Computed values

crystal & symmetry & case & method & remark & result \\
\hline
La2CuAlS5 & Cmc2_1 & - & r2SCAN+SOC & - & ratio of a-axis electrical conductivity to relaxation time at 600 K without doping 1.3e-05 ×10¹⁸ per Ω m s; undoped conductivity σ along lattice vector b divided by scattering time τ at 600 K 7.8e-06 ×10¹⁸ per Ω m s; undoped conductivity σ along lattice vector c divided by scattering time τ at 600 K 8.1e-06 ×10¹⁸ per Ω m s \\
KNaSmTaO5 & P4/nmm & K on Na's site, in the growth that favours it most & r2SCAN with HSE06 band edges & further charges may be stable & E_form at the VBM (q = 0) 0.62 eV \\
Re(0001) on SiO2(111) (α-cristobalite structure) & - & - & r2SCAN+rVV10 & - & equilibrium interfacial distance d0 2.75 Å \\
Sc4IrGe8 & Pmm2 & Mössbauer signal from 193Ir nuclei & r2SCAN & - & nuclear quadrupole splitting of Ir 0.30 mm/s; electric field gradient (EFG) Vzz at iridium nuclei 1.93 ×10²¹ V/m²; iridium electric field gradient (EFG) asymmetry parameter 0.19 \\
CuGaBrCl3 & P1 & - & r2SCAN+rVV10 & - & 1D u_rms(Cu) at 298 K 0.183 Å; 1D u_rms(Ga) at 298 K 0.135 Å; 1D u_rms(Br) at 298 K 0.155 Å; 1D u_rms(Cl) at 298 K 0.158 Å \\
C24H20Mn3N10O10 & P-1 & - & r2SCAN+SOC & - & magnetocrystalline anisotropy constant 0.0033 MJ/m³; E_MCA 0.0047 meV per magnetic atom \\
Sc5Si3 & I4/mcm & - & r2SCAN & - & Curie point 83 K \\
lanthanum orthoniobate & I4_1/a & native Nb interstitial (Nb(i)), in the growth that favours it most & r2SCAN with HSE06 band edges & further charges may be stable & defect formation energy at mid-gap 0.63 eV \\
Ce3Cu4Ge4 & Immm & - & r2SCAN & - & mean atoms-in-molecules (AIM) charge on Ce 1.45 e; mean atoms-in-molecules (AIM) charge on Cu -0.20 e; mean atoms-in-molecules (AIM) charge on Ge -0.89 e \\
SrPd3Pt2 & P6/mmm & - & r2SCAN & - & unsigned quadrupole coupling constant (QCC) of Pd 24.4 MHz; Pd NQR frequency ν_NQR (highest line) 7.04 MHz; electric field gradient (EFG) Vzz at platinum nuclei -4.89 ×10²¹ V/m²; platinum electric field gradient (EFG) asymmetry parameter 0.00 \\
Sr6ZnIn & I4/mmm & - & r2SCAN & - & plasma energy ħω_p 2.09 eV; RMS Fermi velocity 3.77 ×10⁵ m/s; bulk resistivity × electron mean free path 46.1 ×10⁻¹⁶ Ω m²; minimum plasma energy ħω_p 1.75 eV; maximum plasma energy ħω_p 2.63 eV; figure of merit ρλ along the optimal transport axis 32.8 ×10⁻¹⁶ Ω m² \\
Bi2Te2S/In2Se3-tet heterobilayer & - & - & r2SCAN+rVV10 with HSE06 band edges & - & conduction-band edge of the top layer above that of the bottom layer -1.065 eV \\
MnSbF4 & I4_1/amd & - & r2SCAN+SOC & - & magnetocrystalline anisotropy constant -0.077 MJ/m³; E_MCA -0.046 meV per magnetic atom \\
Rb6Cl5 & C2/m & - & r2SCAN+rVV10 shifted to the HSE06 gap & - & calculated onset–gap separation (E_onset − E_gap) 0.23 eV; photon energy hν at the 10 per micron onset of direct absorption 1.03 eV; direct contribution to the absorption coefficient at 589 nm 19 per μm; ideal solar cell efficiency for a 0.5 μm thick absorber with direct absorption only 13.0 % \\
Sr2Pd3P3 & Immm & holes in the valence band & r2SCAN+SOC & The undoped crystal's own electrons and holes change the coefficient by 10 μV/K or more up to 10²¹ per cm³ at 300 K, up to 10²¹ at 600 K and up to 10²¹ at 900 K, and the second set's often at heavier doping and lower temperature too. Those values, of which some even have their sign reversed, hang on the overlap, and on giving electrons and holes the same relaxation time. r2SCAN can close a real gap & Seebeck coefficient α for a doping density of 1e+18/cm³ at 600 K -1 μV K⁻¹; Seebeck coefficient α for a doping density of 1e+20/cm³ at 600 K 0 μV K⁻¹ \\
TiMnIrSi & F-43m & - & GW (G₀W₀@r2SCAN) & - & calculated minimum direct band gap 0.95 eV; calculated energy gap including spin-orbit interaction 0.70 eV; calculated minimum direct band gap with spin-orbit coupling 0.92 eV \\
Sr2MnN2 & C2/m & - & r2SCAN & - & Neel temperature 73 K; magnon band width 77 meV; largest spin-wave velocity 37 km/s; minimum spin-wave velocity 22 km/s \\
HfO2 & Pca21 & Co on Hf's site, in the growth that favours it most & r2SCAN with HSE06 band edges & - & E_form at the VBM (q = -3) 11.58 eV \\
Sc4Pd3Au & R-3m & - & r2SCAN & - & electric field gradient (EFG) Vzz at gold nuclei 0.97 ×10²¹ V/m²; gold electric field gradient (EFG) asymmetry parameter 0.00; unsigned quadrupole coupling constant (QCC) of Au 12.8 MHz; Au NQR frequency ν_NQR (highest line) 6.41 MHz \\
hexagonal boron nitride & - & substitutional O on the N site (O(N)), in the growth that favours it most & r2SCAN+rVV10 with HSE06 band edges & further charges may be stable; The perfect crystal gains by a distortion that a defect or a carrier set off in another calculation, so it is probably unstable at 0 K, and these numbers are for the undistorted form & defect formation energy at mid-gap 0.89 eV \\
GeAsP & C2 & - & r2SCAN+rVV10 & - & 1D u_rms(Ge) at 298 K 0.100 Å; 1D u_rms(As) at 298 K 0.104 Å; 1D u_rms(P) at 298 K 0.104 Å \\
melt-quenched amorphous Si2N2O & - & substitutional Ag on the Si site (Ag(Si)) & HSE06 & this method failed its lab check in oxides; a learned potential made the glass & standard deviation of the (-1/-2) charge transition level above the VBM across sites 1.14 eV \\
EuReN3 & C2/c & - & r2SCAN+U & - & θCW 13 K \\
Cr2Ni9Al & P4/mmm & - & r2SCAN+SOC & - & magnetocrystalline anisotropy constant 0.34 MJ/m³; E_MCA 0.14 meV per magnetic atom; anisotropy field 2.7 T; hardness parameter κ 2.09; theoretical maximum energy product 19 kJ/m³ \\
Cu2Cd0.75Co0.25SnS4 & I-42m & configurationally random alloy & r2SCAN & - & net spin moment ms 0.00 μB per atom \\
Li2C2N8·2H2O & P-1 & at 300 K & r2SCAN+rVV10 & - & κL,a 8.0 W m-1 K-1; lattice thermal conductivity along the b axis 10 W m-1 K-1; phonon thermal conductivity parallel to c 5.3 W m-1 K-1 \\
MnSe2Br & C2/m & - & r2SCAN+SOC & - & Mn orbital moment for magnetization along [1 0.27 0.95] 0.034 μ_B; Br orbital moment for magnetization along [1 0.27 0.95] -0.006 μ_B; Mn orbital moment for magnetization along [−0.03 1 0] 0.033 μ_B; Br orbital moment for magnetization along [−0.03 1 0] -0.005 μ_B \\
ScTaO4 & Pnc2 & Cl on O's site, site 4c at 0.19 0.21 0.29, in the growth that favours it most & r2SCAN with HSE06 band edges & further charges may be stable & defect formation energy at mid-gap 0.47 eV \\
RbCr3S3 & P6_3/m & - & r2SCAN & - & TMF 780 K; magnon band width 196 meV; minimum spin-wave velocity 6.8 km/s \\
CsCdP3O9 & Pnma & at 300 K & r2SCAN & - & lattice contribution to the thermal conductivity along b within one grain of size 100 nm 0.91 W m-1 K-1; intragrain lattice thermal conductivity along c for a grain size of 100 nm 0.87 W m-1 K-1 \\
ScFe4B2 & Cmmm & - & r2SCAN & - & Dsw 354 meV Å²; exchange stiffness coefficient 16 pJ/m \\
PdSe2/PtSSe heterobilayer & - & - & r2SCAN+rVV10 with HSE06 band edges & this method failed a lab check: barrier for holes & valence-band edge of the bottom layer above that of the top layer -0.041 eV \\